Simulation summary

compound & space group & system & theory & result \\
\hline
monoclinic ordered Hf$_{0.5}$Zr$_{0.5}$O$_2$ & #4 & substitutional N impurity at the O site (site 2 of 4), with 12.5% nitrogen & PBEsol & unit cell dimension a 5.159 angstrom; unit-cell edge length b 5.200 angstrom; unit cell dimension c 5.265 angstrom; average of the 3 shortest interatomic distances from the doping site 2.134 angstrom; volume change per atom 1.120 % \\
Pd3Ni4Ge4Si & Fmm2 & Zn substituting for Pd (site 1 of 2), 1 in 6 & r2SCAN & unit cell dimension a 7.530 angstrom; unit-cell edge length b 7.543 angstrom; unit cell dimension c 11.70 angstrom; average of the 9 shortest interatomic distances from the doping site 2.627 angstrom; volume change per atom 0.762 % \\
Ru3Cu4Al3 & Pm & - & r2SCAN & unit cell dimension a 4.898 angstrom; unit-cell edge length b 4.152 angstrom; unit cell dimension c 6.517 angstrom; lattice angle β of the conventional cell 104.2 ° \\
orthorhombic MgGeCSe & #25 & - & r2SCAN & unit cell dimension a 3.397 angstrom; unit-cell edge length b 3.740 angstrom; unit cell dimension c 5.687 angstrom; density 4.319 g/cm3; mean nearest-neighbour distance 2.146 angstrom; Se–neighbour distance averaged over the 4 closest atoms 2.541 angstrom \\